With HSE06 hybrid DFT, we obtain for Cs2CaSbI (space group P4/nmm, #129) a theoretical energy band gap of 2.4 eV.
With HSE06 hybrid DFT, we obtain for lead lutetium tantalate (space group I4, #79) a theoretical energy band gap of 3.5 eV.
With r2SCAN+U, we obtain for Co3MnO4 (space group I-42m) a theoretical energy band gap of 1.0 eV.
With GW (G0W0@HSE06), we obtain for ReIrGa2Al2 (space group F222, #22) (start: HSE06) a theoretical energy band gap of 1.3 eV.